Simulation summary

crystal, space group, case, theory, remark, result
monoclinic La2YFe3Si6, C2/m, -, SG4, -, density of states N(E) averaged over approximately E_F ± 0.4 eV 0.737 states/eV per atom
tetragonal Ca2NiIn, P4/mmm, -, SG4, -, density of states N(E) averaged over approximately E_F ± 0.4 eV 0.652 states/eV per atom
orthorhombic FeRuIr6, Cmmm, -, HISS, not the ground state, density of states N(E) averaged over approximately E_F ± 0.4 eV 0.472 states/eV per atom; spin polarisation in the vicinity of the Fermi level 6.40 %; highest spin magnetic moment among all atomic sites 3.707 Bohr magnetons
monoclinic SnPbC3Si3, Pm, -, optB88-vdW, -, density of states N(E) averaged over approximately E_F ± 0.4 eV 0.298 states/eV per atom
Au3Sn6BiSb2, C2/m, -, vdW-DF3-opt2, -, density of states N(E) averaged over approximately E_F ± 0.4 eV 0.477 states/eV per atom
tetragonal Zr2Ti3VC6, P4/mmm, -, r²SCAN, -, density of states N(E) averaged over approximately E_F ± 0.4 eV 0.271 states/eV per atom
orthorhombic IrRh5Co4, Cmmm, -, r²SCAN, not the ground state, density of states N(E) averaged over approximately E_F ± 0.4 eV 1.107 states/eV per atom; spin polarisation in the vicinity of the Fermi level -24.52 %; highest spin magnetic moment among all atomic sites 2.231 Bohr magnetons
monoclinic In6BiSb2Te2Se, C2/m, -, WC, -, density of states N(E) averaged over approximately E_F ± 0.4 eV 0.400 states/eV per atom
monoclinic Mo2WRu3Ni6, C2/m, -2.4% biaxial strain in the (001) plane, PBEsol, -, density of states N(E) averaged over approximately E_F ± 0.4 eV 0.859 states/eV per atom; E(ε) − E(0) 27.12 meV/atom; half-trace of the in-plane stress tensor (compression negative) -15.39 GPa
CuPd2Sn, P4/mmm, -, PBEsol, -, density of states N(E) averaged over approximately E_F ± 0.4 eV 0.393 states/eV per atom; arithmetic mean of the Voigt and Reuss shear moduli 56.38 GPa; E_Hill 152.0 GPa; Γ-point frequency of the computational cell's topmost phonon branch 228.5 cm^-1; Poisson's ratio (Voigt–Reuss–Hill average) 0.348; longitudinal sound velocity v_l (polycrystalline) 4.718 km/s
trigonal WTe2O8, P-3m1, -, r²SCAN, -, density of states N(E) averaged over approximately E_F ± 0.4 eV 0.216 states/eV per atom
monoclinic ZnIr2Sn2, C2/m, -, r²SCAN, -, density of states N(E) averaged over approximately E_F ± 0.4 eV 0.380 states/eV per atom